HSE06 gives a substitutional bismuth impurity at the phosphorus site (Bi_P) in CdSnPAs (P1) (1 of 10 replaced) a calculated largest spacing between adjacent energy levels near the Fermi level of 0.619 eV and a calculated gap between the highest occupied and lowest unoccupied levels of 0.619 eV.
PBEsol predicts that a substitutional zirconium impurity at the tantalum site (Zr_Ta) (site 1 of 3) in Hf3Ta4NbC8 (P2/m) (1 of 8 replaced) has a density of states within about 0.4 eV of the Fermi energy of 0.267 states/eV per atom.
HISS+SOC gives a (001)-oriented Sr2Pb surface (Pnma) (10.1 Å thick) (remark: doubtful: the k-points may have missed a band edge, or a crossing of bands) an IP of 2.69 eV.
r2SCAN+D3(BJ) predicts that a sheet of Hf3TiS5Se3 (Cm) (2 layers) (remark: doubtful) has an electron affinity χ of 5.46 eV.
PBEsol gives ordered In0.4Al0.6P0.8Sb0.2 (R3m) a formation energy from the elements of -0.28 eV atom⁻¹.
PBEsol predicts that AgCuSn (F-43m) has a lowest zone-centre optic mode frequency (negative when imaginary) of 121.5 cm^-1.
PBEsol predicts that NbV5W4 (P4/mmm) has a density of states within about 0.2 eV of the Fermi energy of 0.977 states/eV per atom, a Hill-averaged shear modulus GH of 58.66 GPa, a Hill Young's modulus EH of 162.9 GPa, an elastic constant C11 of 373.8 GPa, an elastic constant C12 of 182.7 GPa and an elastic constant C13 of 179.4 GPa.
SevenNet-l3i5 (machine-learned potential) predicts that the neutral indium self-interstitial (In_i) in In2Te (P-3m1) (54-atom supercell, In-rich conditions) (remark: doubtful: it relaxed to a cell whose proportions differ from the given one's by over 8%) has a formation energy E_f of 0.45 eV.
HSE06 predicts that Zr4Ag3AuZn8 (Imm2) has a calculated band gap Eg of 0.00 eV.
LDA gives a neutral indium-on-gallium antisite (In_Ga) (site 1 of 3) in In3Ga3Se5Te (P3m1) (relative to the pure elements, supercell of 48 atoms) (remark: doubtful: it includes the strain energy of another functional's geometry) a formation energy E_f of 0.16 eV.
HSE06 predicts that a (0001)-oriented VSn2 surface (P6222) (7.3 Å thick) (remark: doubtful) has a WF of 4.22 eV.
HISS predicts that the (010) surface of AgNi2GaF8 (Cmmm) (10.1 Å film) has a calculated band gap Eg of 4.39 eV.
TASK predicts that a (010)-oriented ScInZnSe3 surface (P21/m) (7.8 Å thick) has an electron affinity χ of 3.00 eV.
LC-ωPBE gives Cu4InSb (F-43m) a calculated gap between the highest occupied and lowest unoccupied levels of 0.000 eV.
r2SCAN gives a neutral Sb-on-P antisite in Ga6P2As3Sb (Pmm2) (24-atom cell, from the pure elements) a formation energy E_f of 0.88 eV.
HSE06 gives a (101)-oriented CaV2Ga4 surface (I4/mmm) (12.1 Å thick) (remark: doubtful: it includes the strain energy of another functional's geometry) a γ_surf of 1.57 J/m².
r2SCAN predicts that Fe substituting for V in VPt2S6 (P-3m1) (1 in 4) (remark: doubtful: it includes the strain energy of another functional's geometry) has a substitution energy of 2.06 eV.
MACE-MPA-0 (machine-learned potential) gives Zr4IrPtNi2Ge8 (Cm) an average volume per atom of 17.8 A^3/atom.
PET-OMat-S (machine-learned potential) predicts that BaSnGe (P2/c) has an average volume per atom of 32.7 A^3/atom.
SCAN+rVV10 predicts that a neutral magnesium vacancy defect (Vac_Mg) in ordered Ba0.5Sr0.5Mg2 (F-43m) (relative to the pure elements, supercell of 24 atoms) (remark: doubtful: it includes the strain energy of another functional's geometry) has a formation energy E_f of 1.00 eV.
r2SCAN+D3(BJ) gives an atomically thin sheet of ordered HfS1.5Te0.5 (C2/m) (number of layers: 1) an electron affinity χ of 4.97 eV.
HSE06 predicts that KLi2F3 (I4/mmm) has a calculated largest spacing between adjacent energy levels near the Fermi level of 9.333 eV and a calculated gap between the highest occupied and lowest unoccupied levels of 9.333 eV.
r2SCAN gives a substitutional nickel impurity at the silver site (Ni_Ag) (site 2 of 2) in Ba2Ag2Se3 (P-1) (1 of 8 replaced) a substitution energy of 0.94 eV.
r2SCAN predicts that a substitutional bromine impurity at the chlorine site (Br_Cl) in ordered InCl0.25I0.75 (Cmmm) (1 of 4 replaced) has a unit cell dimension a of 9.630 Å, a unit-cell parameter b of 13.70 Å, a c-axis length of 4.867 Å, an average of the 6 shortest interatomic distances from the doping site of 3.361 Å and a volumetric strain based on volume per atom of 0.604 %.
PET-OMat-S (machine-learned potential) gives CoAuSn4 (P4/mmm) an elastic constant C44 of 12.45 GPa, an isotropic Poisson ratio (VRH) of 0.376, a vL (polycrystal) of 3.239 km s⁻¹, a transverse elastic wave velocity in the polycrystal of 1.443 km s⁻¹ and a Debye temperature (elastic) of 170.8 K.
PBEsol+D3(BJ) gives CsRbBi2O5 (P1) (remark: doubtful: it includes the strain energy of another functional's geometry) a formation energy from the elements of -1.30 eV atom⁻¹.
BLYP+D3(BJ) gives Sr3Sn2GeF18 (R32) an electron band mass of 0.76 m₀.
r2SCAN gives a (100)-oriented RuPd2NiGe2 surface (P42/nmc) (5.5 Å thick) a γ_surf of 1.61 J/m².
rVV10 gives an atomically thin sheet of ordered W0.2Mo0.8S0.8Se1.2 (Cm) (N = 2 layers) a direction-averaged hole mass mh (harmonic mean) of 1.186 m₀.
r2SCAN predicts that a (101)-oriented Sr5Au4Ge surface (P4/mmm) (11.0 Å thick) has a ⟨dNN⟩ of 3.132 Å, a film thickness measured between the outermost atomic centers of 10.36 Å and a min. internuclear distance of 3.027 Å.
HSE06 predicts that ordered Ga0.2Al0.8N (I4/m) has a calculated band gap Eg of 4.86 eV.
HISS gives a slab model of the (001) surface of ScNiAl2 (around 13 angstroms thick, outermost aluminum swapped out for zinc) a calculated band gap Eg of 0.00 eV.